DFT results

- C$_6$H$_{14}$S$_5$ (C2), at 3 GPa: r²SCAN hole effective mass (harmonic mean over directions) 1.420 m₀
- Al$_3$InS$_4$F$_4$ (P3m1): r2SCAN+D3(BJ) hole effective mass (harmonic mean over directions) 2.153 m₀, arithmetic mean of the Voigt and Reuss shear moduli 17.07 GPa, polycrystalline Young's modulus (Hill) 44.37 GPa, elastic stiffness constant C$_{11}$ 93.82 GPa, elastic stiffness constant C$_{12}$ 38.03 GPa
- CsInSe$_3$ (Cc): GGA-PBEsol hole effective mass (harmonic mean over directions) 1.384 m₀
- Y$_2$ScNbO$_7$ (Cmcm): GGA-PBEsol hole effective mass (harmonic mean over directions) 2.820 m₀
- Li5PSe (P4/mmm), on the lattice of Li5PS: r²SCAN hole effective mass (harmonic mean over directions) 0.465 m₀
- HgMg$_7$S$_6$Se$_2$ (P3m1): r2SCAN-L hole effective mass (harmonic mean over directions) 0.605 m₀
- Rb2KCs3O6 (Imm2, #44), +2.4% isotropic strain within the (001) plane: r2SCAN+D4 hole effective mass (harmonic mean over directions) 2.505 m₀
- Pb3Zn2Sn3S8 (Cm), on the lattice of Pb3Cd2Sn3S8: GGA-PBEsol hole effective mass (harmonic mean over directions) 0.410 m₀
- ZnWO$_4$ (zinc tungstate) (P2/c), at 20 GPa: r²SCAN (remark: doubtful) hole effective mass (harmonic mean over directions) 2.142 m₀
- WMoS$_3$Se, two-dimensional structure, +2% uniaxial strain in its plane, at right angles to a shortest lattice vector, other dimensions held: revTPSS hole effective mass (harmonic mean over directions) 2.630 m₀
- CaBi$_2$GeO$_6$ (R3): r²SCAN (remark: doubtful) hole effective mass (harmonic mean over directions) 3.453 m₀
- MgCdSn$_2$O$_6$ (R3): r²SCAN hole effective mass (harmonic mean over directions) 2.214 m₀
- HfSn$_3$S$_7$Se (R3m): r²SCAN (remark: doubtful) hole effective mass (harmonic mean over directions) 1.172 m₀
- GaAl$_3$N$_4$ (C2/m): r²SCAN (remark: doubtful) hole effective mass (harmonic mean over directions) 0.806 m₀
- Hf$_2$N$_2$Se (P6$_3$/mmc): mBJ hole effective mass (harmonic mean over directions) 0.470 m₀
- K$_2$BaCd$_2$S$_4$ (C2/m): PBEsol+D3(BJ) (remark: doubtful) hole effective mass (harmonic mean over directions) 1.147 m₀